α-cristobalite SiO2(101) with 4.9 Q3 silanols (single Si-OH) per nm², reaction O-AlMe2* + H2O → O-AlMe(OH)* + CH4 (co-reactant's ligand exchange; following O-H* + AlMe3 → O-AlMe2* + CH4; the grafted Al is bonded to one O and one OH of the surface), lateral cell area of 1.63 nm²
functional: transition-state theory on r²SCAN+rVV10
remark: this method missed its lab check on barriers
log₁₀ of the first-order rate constant for reaction from the adsorbed state, in s⁻¹, at 400 °C: 7.1

aniline adsorbed on hydroxylated bixbyite Y2O3(111), with 3.1 bridging OH per nm², undissociated, 0.52 molecules/nm²
functional: rev-vdW-DF2//r²SCAN+rVV10
remark: not checked against measurements; a bond of the surface opens
adsorption energy, defined as E(adsorbate/surface) − E(surface) − E(free adsorbate): -1.21 eV

TaN(001)/a-Al2O3/TaN(001) stack, N atom (bonded to 1 Al at 1.76 Å and 4 Ta at 2.13 to 2.33 Å; 0.7 Å outside the electrode's outer plane) in a stack
functional: LAK ΔSCF on r²SCAN geometries
remark: atoms' shifts narrowly missed their lab check; one small model of the interface; the stack has a lower, rebuilt form
E_B(N 1s) relative to E_F, calibrated to one measured peak: 397.61 eV
N 1s BE shift vs. the electrode-interior average: -0.35 eV

Mn guest atoms at the symmetric (10-11)[1-210] tilt boundary of hcp Ru, replacing Ru, 2.53 solute atoms per nm²
functional: LDA + Landauer transport
remark: the same calculation in r2SCAN missed its lab check on pure metals' clean boundaries; the functionals differ widely on the added resistance; what a magnetic solute adds depends strongly on the functional; the functionals differ on the solute's moment; may not be converged; its magnetic state is unsure
RA_doped − RA_clean: 0.008 fΩ m²
resistance-area product: 0.290 fΩ m²
mean electron reflection probability: 32.1 %
Landauer conductance per unit area: 1.104 ×10¹⁵ S/m²

IrO2 [P42/mnm], interstitial W
functional: r2SCAN meta-GGA
remark: not checked against measurements; it pushes an atom of Ir off its site
W defect formation energy (reference: elemental bulk W): 2.44 eV

hydroxyl-terminated hexagonal La2O3(0001) with a surface OH density of 10.0 nm⁻², S atom (in C2H5S; bonded to C, and to 2 La of the surface; accepting an H bond from O) of the adsorbed product of the step OH* + EtSH → SEt* + H2O, surface concentration Γ = 0.83 nm⁻²
functional: HSE06 ΔSCF on r²SCAN+rVV10 geometries
remark: its lab check passed, but had no case like this; one of several forms of this termination; the surface is metastable, as it has a lower form; the product may have lower forms; a little less sure, as it converged slowly
S 2p3/2 core-electron binding energy (CEBE) from the adsorbate-free substrate's vacuum level on a scale anchored to one measured line: 165.05 eV

fluorinated monoclinic HfO2(-111), with 18.3 F per nm², etch step *HfF5 + *O + HF(g) + H2O(g) → *HfF5-F + *O-H + H2O(g) (HF splitting its H-F bond over HfF5 and O, with H2O as the proton's relay), 1.31 nm² cell
functional: RPBE//r²SCAN+rVV10
remark: not checked against measurements; the surface is metastable, as it has a lower form
joint adsorption energy of both molecules prior to reaction, with negative values for bound states: -0.71 eV

(100)-oriented Si slab with a 2×1 reconstruction and every dimer atom singly terminated by F, one impact of a neutral 25 eV Ar atom, incident along the normal, aimed at a point 0.1 Å from the highest Si atom, on a line that passes 0.59 Å from F 1.5 Å above the top and 0.10 Å from Si at the top, slab at 0 K
functional: r²SCAN molecular dynamics
remark: not checked against measurements; one trajectory, not a mean
number of the slab's bonds left broken (between the atoms that remain, after relaxing): 2
number of new bonds in the slab (between the atoms that remain, after relaxing): 2

zirconium trialuminide (Al3Zr) [I4/mmm], Mg replacing Zr (MgZr), D0_23 structure
functional: r2SCAN meta-GGA
point-defect relaxation volume from a 200-site supercell calculation: 0.8 Å³
minimum interatomic distance between the defect atom and Al: 2.83 angstrom
displacement of the Mg defect atom from its site center: 0.15 angstrom
Q_Bader(Mg), defect atom: 1.59 e

gas-phase dissociative electron attachment e⁻ + SeMeBr → SeMe⁻ + Br
functional: PBE0-D3(BJ)//ωB97X-D3(BJ)
remark: not checked against measurements
thermodynamic threshold (T = 0 K): 0.60 eV

amorphous InGaZnO4, O atom (of a hydroxyl; neighbours Ga at 1.92 Å (which has 4 O), In at 2.21 Å (6 O), Zn at 2.29 Å (5 O); H at 0.982 Å; 0.98 Å from the defect) at interstitial H (charge +1; as a hydroxyl; nearest metals Zn at 2.2 Å, Ga at 2.3 Å, In at 2.4 Å, In at 2.6 Å and Zn at 2.7 Å), 1 eV broadening, energy scale calibrated to ZnO's measured peak
functional: r²SCAN with a full core hole
remark: such values missed their lab check; a learned potential made the glass
photon energy at which the O K-edge absorption cross section first reaches 0.25 Mb: 533.89 eV
O K-edge XAS centroid (528–548 eV): 539.37 eV
E_peak (O K-edge XAS, peak 1 of 2): 536.6 eV
O K-edge absorption peak energy (2nd of 2 peaks): 539.9 eV

corundum (alumina), F replacing O adjacent to an O-site vacancy (FO–VO), charge 0, spin 1/2, about C1 symmetry, nucleus: O with 4 Al at 1.84 to 1.98 Å, 3.79 Å from the atom with the most spin
functional: HSE06 hybrid DFT
PAW-sphere p spin population of the atom: 0.011 electrons

a regular O atom near the interface of SiO2 on the polar faces of 4H-SiC, 0.9 Å into the amorphous SiO2 from interface 1, the Si face, (0001), of 4H-SiC against SiO2, total charge +1, reaction: H in a bond of the channel → H on the interface's O
functional: r²SCAN + transition-state theory with a kT/h prefactor
remark: one path at one site in one model; not checked against measurements
lg(k_f/s⁻¹), ZPE-corrected, at 125 °C: 6.3
lg(k_f/s⁻¹), ZPE-corrected, at 400 °C: 9.2
log10 of the ZPE-corrected reverse rate constant in s⁻¹ at 125 °C: -4.9
log10 of the ZPE-corrected reverse rate constant in s⁻¹ at 400 °C: 2.6

gas-phase dissociative electron attachment e⁻ + Sb(vinyl)3 → Sb(vinyl)2⁻ + C2H3
functional: PBE0-D3(BJ)//ωB97X-D3(BJ)
remark: not checked against measurements
thermodynamic threshold (T = 0 K): 1.30 eV

CF2 adsorbed on hydroxylated anatase TiO2(001), with 4.7 terminal OH per nm², coverage 0.78 per nm², intact
functional: RPBE-D3//r²SCAN+rVV10
remark: not checked against measurements; the gap nearly closes, so it's sensitive to the cell and method; the real surface's reconstruction is left out; a bond of the surface opens
adsorption energy, defined as E(adsorbate/surface) − E(surface) − E(free adsorbate): -1.08 eV

amorphous WO3 with 4.1 OH per nm² (a model of tungsten's native oxide), reaction O-H* + MoCl5 → O-MoCl4* + HCl at a full inhibitor layer of (dimethylamino)trimethylsilane (bound by SiMe3(NMe2) + H* → SiC3H9* + C2H7N; 2.7 per nm²), 1.46 nm² cell
functional: rev-vdW-DF2//r²SCAN+rVV10
remark: not checked against measurements; a product has no bond to the surface, and might desorb; a surface atom is drawn up, over an unknown barrier; its electronic state is in doubt; may be too low, as electrons probably enter the slab's coarsely sampled conduction band; one patch of a glass that a learned potential made
reaction energy before product desorption, relative to the separated reactants: -0.45 eV

aqueous Zr-O scission with HF as the etching species (ZrF3-OZr(OH)3 cluster for ZrO2), 3 extra explicit H2O, [etchant] = 1 M, incoming ligand coordinates to the metal first
functional: r²SCAN-D4/SMD//B3LYP-D4
remark: this method missed its lab check; the change with temperature is unreliable; another path, with a much lower barrier, may be taken instead; the metal has fewer neighbors than in many solids, so may react far more easily than its film; the metal may hold too few waters; ωB97M-V's barriers on metals are below measured ones; forms with a further bridge, which can be much lower, were left out
log10 of the per-bond transition state theory rate in s⁻¹ at 80 °C in 1 M etchant: 5.2

H-terminated 4H-SiC(000-1), neutral Ge atom on Si's site, lateral cell size 0.98 nm²
functional: r²SCAN+rVV10
remark: this method missed its lab check
segregation energy from the sixth atomic layer to the second atomic layer (negative if favourable): -0.02 eV
segregation energy from the sixth atomic layer to the fourth atomic layer (negative if favourable): 0.03 eV

decomposition of surface-bound Ti(CH3NCH2) to Ti* and CH3NCH2* on Al-terminated Al3Ti (110)
functional: optB88-vdW//rev-vdW-DF2
remark: this method puts whole depositions too far uphill
reaction energy relative to isolated adsorbed species, without coadsorbate interactions: 1.13 eV

gaseous VO2⁺, singlet, cation of: vanadium dioxide
functional: ωB97X-D3(BJ)
zero-point energy correction: 0.176 eV

*SiI3 → *SiI2 + *I on the Ni/Si-terminated NiSi(111) facet
functional: harmonic transition-state theory on RPBE//rev-vdW-DF2
log10 of the forward rate constant in s⁻¹ at 200 °C: 11.7
log10 of the forward rate constant in s⁻¹ at 300 °C: 11.8
log10 of the forward rate constant in s⁻¹ at 400 °C: 11.9

Os [P63/mmc], free-standing 4.1 nm thick (0001) film, 19 atomic layers
functional: r2SCAN meta-GGA
remark: a lower magnetic state may have been missed
DOS at E_F: 0.633 states/(eV atom)

the gas-phase reaction Y(dmap)3 → Y(dmap)2 + dmap, dmap: 1-dimethylamino-2-propoxo
functional: ωB97M(2)//PBE0-D3(BJ)
remark: not checked against measurements; the functionals disagree widely
BDE at 298 K: 539.0 kJ/mol

SiH3N(CH3)2 adsorbed on Mo/Si-terminated tetragonal MoSi2(110)
functional: rev-vdW-DF2
remark: this method missed its lab check on binding energies; some starts fell apart, so it may be short-lived
Gibbs free energy change on adsorption (harmonic) at 200 °C and 10 Pa: -0.42 eV
Gibbs free energy change on adsorption (harmonic) at 300 °C and 10 Pa: -0.14 eV
Gibbs free energy change on adsorption (harmonic) at 400 °C and 10 Pa: 0.14 eV